Calculated properties

## NiRh₂S₄ (I4₁/amd), substitutional cobalt impurity at the nickel site (Co_Ni), 1 in 4
HSE06 results
density of states within about 0.4 eV of the Fermi level: 0.391 states/eV per atom

## Au₃In₄ (C2/m), neutral missing indium atom (v_In) (6-fold site), 28-atom cell, Au-rich
r²SCAN+D3(BJ) results
remark: doubtful: it includes the strain energy of another functional's geometry
formation energy: 1.3 eV

## Mg₆Tl₃InGa₆ (C2)
vdW-DF2 results
density of states within about 0.4 eV of the Fermi level: 0.392 states/eV per atom

## RhAuSn2 (P-3m1), (11-20) surface, 10.4 Å film
r2SCAN results
work function: 4.6 eV

## GaAl₂As₃ (Cmc2₁), (100) surface plane, 12.0 Å film
HSEsol results
ionization potential: 5.7 eV

## Ir2Rh (I41/amd), (001) surface, 11.4 Å film
optB88-vdW results
remark: doubtful: it includes the strain energy of another functional's geometry
surface energy: 2.9 J/m2

## ScGeO (P4/nmm), (100) surface plane, 9.2 Å film
mBEEF results
work function: 3.7 eV

## AuAl (P4/nmm), (110) surface plane, 10.0 Å film
vdW-DF-cx results
calculated band gap: 0.0 eV
measured: bulk AuAl (phase not stated): band gap 0 eV (metallic, no gap)

## Al3AsSb2 (I-4m2), (100) surface, 10.6 Å film
PBEsol+D3 results
electron affinity: 4.4 eV

## ScOCl (Pmmn), sheet, 1 layer
HISS results
electron affinity: 3.0 eV

## Ga₆AlAs₇ (C2), neutral gallium-on-arsenic antisite (Ga_As) (site 1 of 4), 56-atom cell
HSE06 results
calculated widest gap near the Fermi level: 1.031 eV
calculated gap between filled and empty levels: 0.000 eV

## Ba₂TiS₃Se (Immm), (010) surface plane, 4.9 Å film
HSE06 results
calculated band gap: 2.1 eV

## CdZn5S5Se (Cm), As substituting for S (site 1 of 5), 1 in 15
r2SCAN results
remark: doubtful: the moment doesn't fit the electron count, so bands are partly filled on this k-mesh
net spin moment of the cell: 0.750 μB
largest spin moment on one atom: 0.231 μB

## ScHf₂B₆ (P3̄1m), substitutional tungsten impurity at the hafnium site (W_Hf), 1 in 12
LDA results
density of states within about 0.4 eV of the Fermi level: 0.138 states/eV per atom

## Hf₅ZrN₆ (R32), neutral missing zirconium atom (v_Zr), 48-atom cell
vdW-DF2 results
density of states within about 0.4 eV of the Fermi level: 0.258 states/eV per atom

## Sr₆N₂BiSb (Fm3̄m)
SCAN results
electron effective mass: 0.20 m_e

## Ca₄Zn₂Al (R3̄m), substitutional germanium impurity at the aluminum site (Ge_Al), 1 in 4
PBEsol results
density of states within about 0.4 eV of the Fermi level: 0.682 states/eV per atom

## Ag5Al (P4/mmm)
AM05 results
density of states within about 0.4 eV of the Fermi level: 0.278 states/eV per atom

## Sn3Pb (I-42d)
HSE06 results
energy of mixing from Sn and Pb in the I41/amd structure: 5.485 meV/atom

## CaTi₂Ir₂ (I4/mmm), neutral calcium-on-titanium antisite (Ca_Ti), 25-atom cell, from the pure elements
PBEsol results
formation energy: 1.9 eV

## SrLaRu₂Si₂ (P4mm), neutral missing ruthenium atom (v_Ru), 24-atom cell
PBEsol results
density of states within about 0.4 eV of the Fermi level: 0.668 states/eV per atom

## WVS₃Te (P3m1), substitutional arsenic impurity at the sulfur site (As_S) (site 5 of 6), 1 in 18
HSE12 results
largest spin moment on one atom: 1.352 μB

## ZrIrPtZn (I4̄m2)
PET-OMAD-S (machine-learned potential) results
remark: without LO-TO splitting
highest zone-center phonon: 224 cm-1

## orthorhombic MnNiGe, neutral missing nickel atom (v_Ni), 24-atom cell
r²SCAN+rVV10 results
density of states within about 0.4 eV of the Fermi level: 0.460 states/eV per atom
spin polarisation near the Fermi level: -13.62 %
net spin moment of the cell: 26.84 μB
largest spin moment on one atom: 3.758 μB

## MnPbTeO6 (P312), (11-20) surface, 7.7 Å film
MACE-MPA-0 (machine-learned potential) results
remark: not the ground state
surface energy: 0.9 J/m2

## TlMo₂O₂Cl₇ (P1̄), substitutional scandium impurity at the molybdenum site (Sc_Mo) (5-fold site), 1 in 8
LDA results
net spin moment of the cell: 5 μB
largest spin moment on one atom: 0.704 μB

## hexagonal tungsten trioxide (P6/mmm), substitutional scandium impurity at the tungsten site (Sc_W), 1 in 6
TASK results
calculated widest gap near the Fermi level: 0.875 eV
calculated gap between filled and empty levels: 0.000 eV
measured: WO3 (hexagonal, P6/mmm): optical gap 3.17 eV (nanostructure, hydrothermal nanosheet film grown with 20% ethanol, UV-Vis Tauc plot)

## ScHfN2 (P4/mmm), Pb substituting for Hf, 1 in 8
PBEsol results
substitution energy: 7.5 eV

## LuYO₄ (Cm), (010) surface plane, 9.1 Å film
HSE06 results
calculated band gap: 3.8 eV

## In2Al3Sb5 (I-4m2), neutral In vacancy, 30-atom cell, from the pure elements
vdW-DF-C09 results
remark: doubtful: it includes the strain energy of another functional's geometry
formation energy: 2.3 eV

## Ni₅GeAs₂, film, in (001) orientation,, about 11 Å thick (on the ordered crystal's own axes), with Sb for the outermost As
OFR2 results
work function: 4.6 eV

## La₃CuO₆ (Cmc2₁), neutral missing oxygen atom (v_O) (site 4 of 4), 40-atom cell, from the pure elements
r2SCAN results
formation energy: 2.1 eV